According to DFT-r2SCAN, Pd2AuAl2 [#36] has an interband ε2 (0.5 eV) of 69, an interband ε2 (0.75 eV) of 53, an interband ε2 (1 eV) of 36, an interband ε2 (1.25 eV) of 18, an interband ε2 (1.5 eV) of 14 and an interband ε2 (2 eV) of 10.
According to DFT-r2SCAN, LaScAg [#129] has an interband ε2 (0.5 eV) of 42, an interband ε2 (0.75 eV) of 35, an interband ε2 (1 eV) of 26, an interband ε2 (1.25 eV) of 21, an interband ε2 (1.5 eV) of 21 and an interband ε2 (2 eV) of 20.
According to DFT-r2SCAN, Sc3GaS2 [#71] has an interband ε2 (3 eV) of 9.2 and an interband ε2 (5 eV) of 4.6.
At the DFT-r2SCAN level, Ba3Cu11 [#71] shows an interband ε2 (3 eV) of 8.4 and an interband ε2 (5 eV) of 4.3.
At the DFT-r2SCAN level, Ta3NiC [#63] shows an interband ε2 (3 eV) of 14 and an interband ε2 (5 eV) of 12.
At the DFT-r2SCAN level, Sc4Ir3Ag [#166] shows an interband ε2 (3 eV) of 7.9 and an interband ε2 (5 eV) of 12.
At the DFT-r2SCAN level, Sr4In5Ge2 [#10] shows an interband ε2 (3 eV) of 8.6 and an interband ε2 (5 eV) of 5.4.
At the DFT-r2SCAN level, Nb3Mn [#225] shows an interband ε2 (3 eV) of 17 and an interband ε2 (5 eV) of 13.
According to DFT-r2SCAN, YScRuRh [P4mm] has an interband ε2 (3 eV) of 10 and an interband ε2 (5 eV) of 10.
According to DFT-r2SCAN, Ti2P [#189] has an interband ε2 (3 eV) of 14 and an interband ε2 (5 eV) of 9.3.
According to DFT-r2SCAN, Ca2PdZn [#11] has an interband ε2 (3 eV) of 4.6 and an interband ε2 (5 eV) of 3.2.
According to DFT-r2SCAN, La3InSn6 [#65] has an interband ε2 (3 eV) of 13 and an interband ε2 (5 eV) of 7.8.